First-principles data

Calculations on atomic Cl adsorbed on amorphous SiO2 with 2.1 OSiMe3 and 2.1 OH per nm² (areal density of adsorbates: 0.69 nm⁻²) with RPBE-D3//r2SCAN+rVV10 (remark: not checked against measurements; distant slab atoms move, so it may depend on the cell's size; one small patch, and a learned potential made the glass; the surface is metastable, as it has a lower form; at best metastable, as a reacted form is lower in r2SCAN+rVV10) yield an adsorption energy (negative if bound) of -0.49 eV and an adsorption energy (against half a free Cl2 molecule) of 0.81 eV.